First-principles data

| compound | system | method | remark | r(Pd-H) [Å] | Pd-Pd bond length (min) [Å] | upper end of the Pd–Pd bond-length range [Å] | Pd–Si bond length to the adsorbate [Å] |
|---|---|---|---|---|---|---|---|
| clean Pd(111) | surface Pd atom (bonded to 2 H and 9 Pd, and to Si of the adsorbate; 0.2 Å above the adsorbate-free surface's top heavy atom) beside reacted SiH4 (split into SiH (on Pd) and 3 × H (on Pd)), coverage 0.95 × 10¹⁴ cm⁻² | r²SCAN+rVV10 | other products may be lower | 1.86 | 2.78 | 2.88 | 2.28 |